Calculated properties

| Compound | Theory | Remark | Thermopower at 300 K [μV/K] |
|---|---|---|---|
| TiAl amorphous alloy | r²SCAN | a learned potential made the glass; some cells are partly ordered; not converged | 0.9 |
| AlYNi amorphous alloy (atomic ratio Al:Y:Ni = 75:13.3:11.7) | r²SCAN | a learned potential made the glass; not converged | -0.1 |